Computed values

- orthorhombic TaVN$_2$ (Pmm2): PBEsol bulk modulus B$_0$ 348 GPa
- Mg2BeZn3Te6 (P3m1): r²SCAN calculated band gap 2.03 eV